Computed values

compound & case & functional & remark & result \\
\hline
a free-standing (001) film of 6 cation layers cut from polar orthorhombic (Pca21) HfO2 & polar axis c, with 1 NH3 taken up on each face per 26 Å² cell, faces named by its polarization as cut & HSE06 on r2SCAN+rVV10 geometries & not checked against measurements; the film left that phase as it relaxed, and what it became depends on the search; rough, as the bare film leaves this phase & total-energy change on adsorption per NH$_{3}$ added to the pristine slab (negative if stabilizing) -0.820 eV \\
gaseous SbHF2⁻ & doublet, anion of: difluorohydridoantimony & ωB97X-D3(BJ) & - & harmonic normal-mode frequency no. 1 of 6 counted from the lowest 88 cm⁻¹; harmonic normal-mode frequency no. 2 of 6 counted from the lowest 170 cm⁻¹; harmonic normal-mode frequency no. 3 of 6 counted from the lowest 378 cm⁻¹; harmonic normal-mode frequency no. 4 of 6 counted from the lowest 407 cm⁻¹; harmonic normal-mode frequency no. 5 of 6 counted from the lowest 838 cm⁻¹; harmonic normal-mode frequency no. 6 of 6 counted from the lowest 1936 cm⁻¹ \\
a single Rh adatom on bare AlN(10-10) & unreacted with the surface & HSE06+D3(BJ)//r2SCAN+rVV10 & the same calculation in r2SCAN+rVV10 missed its lab check & adatom binding energy E$_{b}$, free-atom reference (positive = bound) 3.19 eV \\
dissociation of adsorbed SiF$_{2}$I into adsorbed SiFI and an adsorbed F atom on Si-terminated IrSi(011) (axes b < a < c) & - & RPBE//rev-vdW-DF2 & - & forward barrier E$_{a}$,fwd, referenced to the adsorbed reactant 0.51 eV \\
Mo(NH)Br* → Mo(HBr)N* on the Mo/N-terminated β-Mo$_{2}$N(001) surface & - & RPBE//rev-vdW-DF2 & this method puts whole depositions too far uphill & ΔE$_{rxn}$ (species adsorbed separately) 2.29 eV \\
near-surface diffusion of O deeper into Al/Co-terminated CoAl(110) & 1.5 × 10¹⁴ O atoms/cm², migration from the most favorable site no deeper than 2.15 Å to the most favorable one 2.15–4.3 Å deep & RPBE on rescaled rev-vdW-DF2 geometries & not checked against measurements & overall classical barrier height (ZPE excluded) 0.67 eV \\
pristine Co(0001) & ordered monolayer of the carboxylic acid C12H24O2 (R-COOH → RCOO* + ½ H2, R = undecyl), 5.44 molecules/nm², 2 per cell & optB88-vdW on rev-vdW-DF2 geometries & not checked against measurements; uncertain by about 0.2 μB & spin moment change Δm$_{s}$ of the FM slab on coating -0.1 μB per molecule \\
gaseous AsOF & name: fluorooxoarsenic & B2GP-PLYP-D3(BJ)//ωB97X-D3(BJ) & not checked against measurements & vertical ionization energy 11.86 eV; adiabatic ionization energy 11.43 eV; vertical electron affinity EA_v 0.98 eV; adiabatic electron affinity 1.26 eV; vertical detachment energy of the anion 1.37 eV \\